4H-SiC, P dopant on a C site paired with a Mg dopant on a Si site (P$_{C}$–Mg$_{Si}$), 4H polytype, charge +1, spin 1, on the quasi-cubic site of C and the quasi-cubic site of Si, about Cs symmetry, nucleus: Si with 4 C at 1.86 to 1.92 Å, 1.89 Å from the atom with the most spin, mean of 2 alike by DD-PBE0 on HSE06 geometries (remark: the isotropic part lacks core polarization) → isotropic ²⁹Si hyperfine coupling a 11.4 MHz, axial ²⁹Si hyperfine coupling b (A∥ = a + 2b) -0.91 MHz
Si, interstitial Co (Co$_{i}$), charge 0, spin 1/2, about D3d symmetry, nucleus: Si with 4 Si at 2.35 to 2.36 Å, 7.05 Å from the atom with the most spin, mean of 12 alike by DD-PBE0 on HSE06 geometries (remark: not HSE06's ground state; the isotropic part lacks core polarization) → isotropic ²⁹Si hyperfine coupling a 0.78 MHz, axial ²⁹Si hyperfine coupling b (A∥ = a + 2b) -0.14 MHz